{"compound": "(211) tetragonal Ni4HfAs2 surface", "space_group": "P42/mnm", "method": "the study of adsorption in BEEF-vdW (on RPBE's structures)", "BEEF-vdW ensemble uncertainty in the N adsorption energy [eV]": 0.25}